Calculated properties

Compound; Space group; Functional; Result
K4U3MoO12; I4/mmm; r²SCAN+U; "rms displacement along one axis at 298 K (K) 0.116 Å; rms displacement along one axis at 298 K (U) 0.051 Å; rms displacement along one axis at 298 K (Mo) 0.059 Å; rms displacement along one axis at 298 K (O) 0.115 Å"
BaBi6O4(PO4)4; P-1; r2SCAN meta-GGA; "rms displacement along one axis at 298 K (Ba) 0.093 Å; rms displacement along one axis at 298 K (Bi) 0.096 Å; rms displacement along one axis at 298 K (P) 0.082 Å; rms displacement along one axis at 298 K (O) 0.109 Å"
CuNi2(PO4)2; P21/c; r²SCAN+U; "rms displacement along one axis at 298 K (Cu) 0.082 Å; rms displacement along one axis at 298 K (Ni) 0.075 Å; rms displacement along one axis at 298 K (P) 0.063 Å; rms displacement along one axis at 298 K (O) 0.082 Å"
BaTe2F10; C2/c; r²SCAN+rVV10; "rms displacement along one axis at 298 K (Ba) 0.118 Å; rms displacement along one axis at 298 K (Te) 0.115 Å; rms displacement along one axis at 298 K (F) 0.154 Å"
YRu2Ge2; I4/mmm; r2SCAN meta-GGA; "rms displacement along one axis at 298 K (Y) 0.089 Å; rms displacement along one axis at 298 K (Ru) 0.067 Å; rms displacement along one axis at 298 K (Ge) 0.070 Å"
MnGeSe3; R-3; r²SCAN+rVV10; "rms displacement along one axis at 298 K (Mn) 0.111 Å; rms displacement along one axis at 298 K (Ge) 0.109 Å; rms displacement along one axis at 298 K (Se) 0.115 Å"
Sm2TiO5; Pnma; r2SCAN meta-GGA; "rms displacement along one axis at 298 K (Sm) 0.065 Å; rms displacement along one axis at 298 K (Ti) 0.062 Å; rms displacement along one axis at 298 K (O) 0.080 Å"
Na5Y4Si4O16F; I-4; r2SCAN meta-GGA; "rms displacement along one axis at 298 K (Na) 0.126 Å; rms displacement along one axis at 298 K (Y) 0.067 Å; rms displacement along one axis at 298 K (Si) 0.065 Å; rms displacement along one axis at 298 K (O) 0.090 Å; rms displacement along one axis at 298 K (F) 0.102 Å"
CuMn3Sn2S8; R3m; r2SCAN meta-GGA; "rms displacement along one axis at 298 K (Cu) 0.113 Å; rms displacement along one axis at 298 K (Mn) 0.109 Å; rms displacement along one axis at 298 K (Sn) 0.096 Å; rms displacement along one axis at 298 K (S) 0.100 Å"
TiRuSi; Pnma; r2SCAN meta-GGA; "rms displacement along one axis at 298 K (Ti) 0.078 Å; rms displacement along one axis at 298 K (Ru) 0.060 Å; rms displacement along one axis at 298 K (Si) 0.070 Å"
alpha-Bi(SeO3)Cl; -; r2SCAN meta-GGA; "rms displacement along one axis at 298 K (Bi) 0.107 Å; rms displacement along one axis at 298 K (Se) 0.109 Å; rms displacement along one axis at 298 K (Cl) 0.136 Å; rms displacement along one axis at 298 K (O) 0.131 Å"
ZnSnAsP; I212121; r2SCAN meta-GGA; "rms displacement along one axis at 298 K (Zn) 0.106 Å; rms displacement along one axis at 298 K (Sn) 0.092 Å; rms displacement along one axis at 298 K (As) 0.092 Å; rms displacement along one axis at 298 K (P) 0.092 Å"
InTe (indium(II) telluride); R-3m; r²SCAN+rVV10; "rms displacement along one axis at 298 K (In) 0.147 Å; rms displacement along one axis at 298 K (Te) 0.141 Å"
Ti3O5 (trititanium pentaoxide); C2/m; r²SCAN+U; "rms displacement along one axis at 298 K (Ti) 0.064 Å; rms displacement along one axis at 298 K (O) 0.075 Å"
BiCuNiS3; P212121; r2SCAN meta-GGA; "rms displacement along one axis at 298 K (Bi) 0.110 Å; rms displacement along one axis at 298 K (Cu) 0.118 Å; rms displacement along one axis at 298 K (Ni) 0.094 Å; rms displacement along one axis at 298 K (S) 0.098 Å"
Rb2TcF6; P-3m1; r2SCAN meta-GGA; "rms displacement along one axis at 298 K (Rb) 0.134 Å; rms displacement along one axis at 298 K (Tc) 0.105 Å; rms displacement along one axis at 298 K (F) 0.146 Å"
Ba2SrSc2O6; I4/mmm; r2SCAN meta-GGA; "rms displacement along one axis at 298 K (Ba) 0.084 Å; rms displacement along one axis at 298 K (Sr) 0.075 Å; rms displacement along one axis at 298 K (Sc) 0.067 Å; rms displacement along one axis at 298 K (O) 0.098 Å"
AgAlGeTe4; I-4; r²SCAN+rVV10; "rms displacement along one axis at 298 K (Ag) 0.150 Å; rms displacement along one axis at 298 K (Al) 0.124 Å; rms displacement along one axis at 298 K (Ge) 0.112 Å; rms displacement along one axis at 298 K (Te) 0.120 Å"
eta-W3Mn3C; -; r2SCAN meta-GGA; "rms displacement along one axis at 298 K (W) 0.056 Å; rms displacement along one axis at 298 K (Mn) 0.060 Å; rms displacement along one axis at 298 K (C) 0.061 Å"
GaCrO3; C2/c; r²SCAN+U; "rms displacement along one axis at 298 K (Ga) 0.062 Å; rms displacement along one axis at 298 K (Cr) 0.056 Å; rms displacement along one axis at 298 K (O) 0.071 Å"
ErB2C2; P4/mbm; r2SCAN meta-GGA; "rms displacement along one axis at 298 K (Er) 0.062 Å; rms displacement along one axis at 298 K (B) 0.065 Å; rms displacement along one axis at 298 K (C) 0.064 Å"
Rb2(OH)Br; P21/m; r²SCAN+rVV10; "rms displacement along one axis at 298 K (Rb) 0.163 Å; rms displacement along one axis at 298 K (O) 0.166 Å; rms displacement along one axis at 298 K (H) 0.229 Å; rms displacement along one axis at 298 K (Br) 0.167 Å"
Ba4Cu2Sc2O9; Fmmm; r2SCAN meta-GGA; "rms displacement along one axis at 298 K (Ba) 0.085 Å; rms displacement along one axis at 298 K (Cu) 0.081 Å; rms displacement along one axis at 298 K (Sc) 0.072 Å; rms displacement along one axis at 298 K (O) 0.101 Å"
Mg3Nb6O11; P-3m1; r2SCAN meta-GGA; "rms displacement along one axis at 298 K (Mg) 0.069 Å; rms displacement along one axis at 298 K (Nb) 0.051 Å; rms displacement along one axis at 298 K (O) 0.069 Å"